Compound; Symmetry; Case; Method; Remark; Result
Cu₄NiPd; P4/mmm; (101) face, 10.2 Å slab; r2SCAN meta-GGA; -; electronic density of states near the Fermi level (within about 0.2 eV) 0.547 states/eV per atom
Cd₄MgSeTe₄; Cm; -; DFT (PBEsol); -; "hole effective mass (harmonic mean over directions) 0.205 mₑ; G_Hill 13.70 GPa; isotropic Young's modulus in the Voigt–Reuss–Hill (VRH) scheme 37.06 GPa; ν_VRH 0.352; polycrystalline longitudinal sound velocity 3.337 km s⁻¹"
Sn₂In₃Ni₅; Cmcm; (110) face, 7.9 Å slab; r²SCAN+rVV10; -; electronic density of states near the Fermi level (within about 0.2 eV) 0.560 states/eV per atom
In₃Ni₂; P-3m1; Zr on the In site (11-fold site), substitution level 1/27; r2SCAN meta-GGA; -; electronic density of states near the Fermi level (within about 0.4 eV) 0.344 states/eV per atom
Zn₃CuPt; C2/c; -; HISS; -; electronic density of states near the Fermi level (within about 0.2 eV) 0.230 states/eV per atom
magnesium metavanadate; C2/c; (001) face, 8.1 Å slab; SevenNet-l3i5 (machine-learned potential); -; surface formation energy 0.7 J/m2
ZrNb3Al2C2; P3m1; (11-20) surface, 7.8 Å film; HSE06 hybrid DFT; -; theoretical energy gap 0.0 eV
GaAgMg₂S₄; I-42m; -; RS-DDH; -; theoretical energy gap 3.5 eV
Mg2NiAg; Fm-3m; (110) surface, 8.9 Å film; r2SCAN meta-GGA; -; electronic density of states near the Fermi level (within about 0.2 eV) 0.439 states/eV per atom
Al₃GaAs₂Sb₂; P3m1; (11-20) face, 4.2 Å slab; DFT-LDA; -; VBM depth below vacuum 5.4 eV
CsZnI3; C2/m; -; MACE-MPA-0 (machine-learned potential); -; formation energy -1.2 eV/atom
Al₂CuNi₃; Cmmm; -; EAM (force field); doubtful: it relaxed to a cell whose proportions differ from the given one's by over 8%; cell volume per atom 13 Å3/atom
C14 Laves phase EuMg₂; -; -; HSE06 hybrid DFT; -; theoretical energy gap 0.0 eV
Ga₈NP₇; R3; -; HSE06 hybrid DFT; -; "theoretical max. energy gap near EF 0.505 eV; theoretical energy separation between the highest filled and lowest empty states 0.505 eV"
wolframite-type scandium tantalate; -; -; SevenNet-0 (machine-learned potential); -; cell volume per atom 12 Å3/atom
Pd₃Co; P4/mmm; -; PBEsol+SOC; -; theoretical energy gap 0.0 eV
Tl₂LaNaI₆; R3; In on the Tl site (site 1 of 2), x_In = 25%; r²SCAN+rVV10; -; "theoretical max. energy gap near EF 2.914 eV; theoretical energy separation between the highest filled and lowest empty states 2.914 eV"
ZnYAsO; R-3m; (11-20) face, 7.8 Å slab; r2SCAN meta-GGA; -; VBM depth below vacuum 4.3 eV
AgKSe; P4/nmm; -; HSE06 hybrid DFT; -; "theoretical max. energy gap near EF 1.373 eV; theoretical energy separation between the highest filled and lowest empty states 1.373 eV"
Al₄CuMo; I4/mmm; neutral vacant Mo site, simulation box of 24 atoms; DFT (PBEsol); -; electronic density of states near the Fermi level (within about 0.4 eV) 0.362 states/eV per atom
Al₄RuNbTi₂; Pmmm; neutral Ti-on-Al antisite (next to 4 Al, 4 Nb and 4 Ti), simulation box of 32 atoms; r2SCAN meta-GGA; -; "mean outward displacement of first-shell atoms from the defect site 0.009 angstrom; largest host-atom relaxation distance 0.087 angstrom"
zirconium triselenide; -; Sb on the Se site (3-fold site) in a sheet, x_Sb = 4.17%; r2SCAN meta-GGA; doubtful: the cells may differ in a second way, such as a distortion that only some of them made, so their differences needn't come from the stated change; electron work function 4.7 eV
Zr3W3N4; C2; (100) surface, 7.8 Å film; r2SCAN meta-GGA; -; "mean nearest-neighbour distance 2.081 angstrom; slab thickness d between the centres of the outermost atoms 6.565 angstrom; minimum atomic pair distance r_min 2.007 angstrom"
BaCaSn; Pnma; (001) surface, 19.1 Å film; DFT (PBEsol); -; VBM depth below vacuum 2.5 eV